First-principles data

With evGW0, we obtain for CsRb₅Mg₅Br₂Cl₁₄ (space group #107) a computed bandgap of 8.04 eV. With r2SCAN, we obtain for Ca₂CoAlCr₂O₈ (space group #14) a maximum on-site magnetic moment of 2.37 μB, a magnetic polarization J of 0.00 T and a lowest energy among non-FM spin configurations, referenced to FM of -11 meV per magnetic atom. Calculations on YAsP4 (space group P21/m) with r2SCAN yield a formation enthalpy of -0.63 eV per atom. With LDA, we obtain for WReAl₂Ge₂ (space group #99) a formation enthalpy of -0.19 eV per atom. With an estimate of Ce³⁺'s light (r2SCAN+U ΔSCF and a learned potential's force constants, scaled to measurement), we obtain for Rb₃GdSc₂O₆ (space group #193) an estimated E_em (Ce³⁺, 5d→4f) of 1.71 eV. With a learned potential, on a structure that the potential relaxed and DFT didn't, we obtain for WTcSi4 (space group Cmmm) an equilibrium volume V_0 from ML force field relaxation only (no DFT relaxation) of 13.12 Å^3/atom, a MLIP formation energy (MLIP-relaxed structure, no DFT relaxation) of -0.333 eV per atom and a machine-learned force field energy above the hull of competing phases (MLFF-optimised geometry, not optimised by DFT) of 71 meV atom⁻¹. Calculations on the (1 1 0) face of half-Heusler HfCoSb (slab: large) with the study of adsorption in HSE06+D4 (starting from r2SCAN+rVV10's structures) yield an E_ads of CO (HSE06+D4) of -2.98 eV. Calculations on Pt₂CuGa (space group #63) (no spin) with r2SCAN yield a formation enthalpy of -0.52 eV per atom.